{"formula": "CuAl2 (copper dialuminide)", "sg": "I4/mcm, tetragonal", "case": "free-standing 0.8 nm thick (100) film, ordered nitrogen adsorption at 3.5 atoms/nm² on the upper face of a slab of 8 atomic planes, each side ending in Al initially 1.09 Å from the Al plane beneath", "xc": "r²SCAN", "remark": "partly reconstructed from the ideal cut", "N height above the topmost atom of the film [Å]": -1.11, "shortest N–Al adsorbate–substrate distance [Å]": 1.85}
{"formula": "WC", "sg": "P-6m2", "case": "free-standing 0.71 nm thick (0001) film, 5 atomic layers, both faces W-terminated, with 6.8 N atoms/nm² adsorbed in an ordered layer on the top face", "xc": "r²SCAN", "N height above the topmost atom of the film [Å]": 1.11, "shortest N–W adsorbate–substrate distance [Å]": 1.95}